Simulation summary

Crystal	System	Method	Mean interatomic distance of bonded Pt–O pairs linking added atoms and substrate [angstrom]	Mean interatomic distance of bonded Si–O pairs linking added atoms and substrate [angstrom]
MnP-type PtSi(010) with 15.0 O atoms per nm², deposited at random and annealed	mean of 2 samples, 134 Å² surface cell	r2SCAN	2.20	1.65
I4/mmm Pt2Si(112) with 8.1 O atoms per nm², deposited at random and annealed	average of 2 samples, 137 Å² surface supercell	r2SCAN	2.16	1.62